Calculated properties

dissociation of cyclo[CH2CH2CH2CHCHCH]* into chd* and H* on the Pt(111) surface, chd: 1,3-cyclohexadiene by r2SCAN+rVV10//rev-vdW-DF2 (remark: the same calculation in rev-vdW-DF2 missed its lab check) → energy barrier for the surface reaction from the adsorbed initial state 0.76 eV
reaction AlH2(acac)* → AlH(acac)* + H* on Al/Ru-terminated RuAl(110), acac: acetylacetonate by rev-vdW-DF2 (remark: this method missed its lab check; the top lies below the separated reactants or products) → energy barrier for the surface reaction from the adsorbed initial state 0.05 eV, transition-state energy relative to the gas-phase reactant -3.72 eV
decomposition of adsorbed CHCC to adsorbed CHC and adsorbed atomic carbon on Hf/N-terminated HfN(100) by optB88-vdW//rev-vdW-DF2 (remark: the same calculation in rev-vdW-DF2 missed its lab check; the barrier may be too low, as DFT didn't follow the whole path; a much lower path may exist) → energy barrier for the surface reaction from the adsorbed initial state 2.03 eV
reaction SiH3N(CH3)2* → SiH2N(CH3)2* + H* on Ru/Si-terminated CsCl-type RuSi(110) with 2.1 trimethylenemethane (tmm) per nm² preadsorbed, 0.97 nm² cell, tmm: trimethylenemethane by rev-vdW-DF2 (remark: this method missed its lab check on clean surfaces' barriers; an adsorbed state may be short-lived; it may split as it lands) → energy barrier for the surface reaction from the adsorbed initial state 0.34 eV
the reaction Ir(acac)3* → Ir(CH3C(O)CC(CH3)O)(acac)2* + H* on Ir(211) precovered with 5.5 NH per nm², 1.82 nm² cell, acac: acetylacetonate by RPBE//rev-vdW-DF2 (remark: the layer rearranges into a higher form than its reference, and a lower one may exist; the search may have missed a lower arrangement of the layer; the reactant is unbound in this method, so this means little) → energy barrier for the surface reaction from the adsorbed initial state 0.81 eV
reaction Ni(iPr-amd)* → Ni* + iPr-amd* on Ni/Si-terminated NiSi(010) (axes b < a < c), iPr-amd: N,N'-diisopropylacetamidinate by rev-vdW-DF2 (remark: this method missed its lab check) → energy barrier for the surface reaction from the adsorbed initial state 0.98 eV
reaction Mo(C6H6)2* → Mo(cyclo[CCHCHCHCHCH])(C6H6)* + H* on the (321) surface of Mo precovered with 10.8 NH per square nanometre, surface cell area 1.67 nm² by RPBE//rev-vdW-DF2 (remark: an adsorbed state may be short-lived; it may split as it lands; the reactant is unbound in this method, so this means little) → energy barrier for the surface reaction from the adsorbed initial state 1.08 eV
Si2H6* dissociation to SiH3SiH2* + H* on the (110) face of Si-terminated Mo3Si carrying 3.0 CO per nm², surface cell area 1.35 nm² by rev-vdW-DF2 (remark: this method missed its lab check on clean surfaces' barriers; an adsorbate has partly split; the saddle has no imaginary mode on a rigid slab) → energy barrier for the surface reaction from the adsorbed initial state 0.07 eV, transition-state energy relative to the separately adsorbed products 0.48 eV
decomposition of Si2H6* to SiH3SiH2* + H* over Co/Si-terminated CoSi(100) in the presence of coadsorbed PF3 (4.3 nm⁻²), surface cell area 1.17 nm² by RPBE//rev-vdW-DF2 → energy barrier for the surface reaction from the adsorbed initial state 0.27 eV, transition-state energy relative to the separately adsorbed products 0.00 eV, transition-state energy relative to the gas-phase reactant 0.30 eV, transition-state energy relative to that on the clean surface, both referenced to the gas phase 1.39 eV
the reaction CH3CH(CH3)OH* → CH3CH(CH2)OH* + H* on Ru(0001) precovered with 2.9 tmm per nm², 1.02 nm² cell, tmm: trimethylenemethane by RPBE//rev-vdW-DF2 (remark: the reactant is unbound in this method, so this means little) → energy barrier for the surface reaction from the adsorbed initial state 2.75 eV
reaction ZrCp2* → Zr(Cp)* + (Cp)* on Al-terminated D023-ZrAl3(110) by r2SCAN+rVV10//rev-vdW-DF2 (remark: the same calculation in rev-vdW-DF2 missed its lab check; the saddle is mainly another motion than the bond's breaking) → energy barrier for the surface reaction from the adsorbed initial state 0.37 eV
BH2OC(CF3)(CHC(CF3)(O))_ad → hfac_ad + BH2_ad at the rhodium (211) surface, hfac: hexafluoroacetylacetonate by optB88-vdW//rev-vdW-DF2 (remark: the same calculation in rev-vdW-DF2 missed its lab check; a lower, chelated state may have been missed) → energy barrier for the surface reaction from the adsorbed initial state 1.24 eV
SiH2I2* ⟶ SiH2I* + I* on a 15.8 nm⁻² Si-precovered, Si-terminated PtSi(011) surface (b < a < c), surface cell area 1.58 nm² by optB88-vdW//rev-vdW-DF2 (remark: the same calculation in rev-vdW-DF2 missed its lab check on clean surfaces' barriers; the search may have missed a lower arrangement of the layer) → energy barrier for the surface reaction from the adsorbed initial state 0.30 eV, transition-state energy relative to the gas-phase reactant -0.43 eV
surface decomposition of CH3CC* to CH2CC* + H* on the Al termination of NiAl(100) by r2SCAN+rVV10//rev-vdW-DF2 (remark: the same calculation in rev-vdW-DF2 missed its lab check) → energy barrier for the surface reaction from the adsorbed initial state 1.18 eV
elementary step *SiH2Cl2 → *SiHCl2 + *H on Si-terminated C54-TiSi2(111) in the presence of 10.3 preadsorbed CH3 per nm², surface cell area 1.36 nm² by RPBE//rev-vdW-DF2 (remark: the surface itself rearranges; the layer rearranges into a lower form than its reference; an adsorbed state may be short-lived; the layer has a lower arrangement that the search missed; counts from the reactant's rearranged layer; may include a further rebuilding of the surface; the barrier may be too low, as DFT didn't follow the whole path; the reactant is unbound in this method, so this means little) → energy barrier for the surface reaction from the adsorbed initial state 2.44 eV
dissociation of adsorbed MoBr4 into MoBr3* and Br* on Si-terminated MoSi2(112) (tetragonal phase) bearing 4.0 N(CH3)2 per nm², surface cell area 1.24 nm² by RPBE//rev-vdW-DF2 (remark: an adsorbed state may be short-lived; the surface itself rearranges; the layer rearranges into a higher form than its reference, and a lower one may exist; the path may rise further; only an estimate, as no saddle converged; the reactant is unbound in this method, so this means little) → energy barrier for the surface reaction from the adsorbed initial state 3.66 eV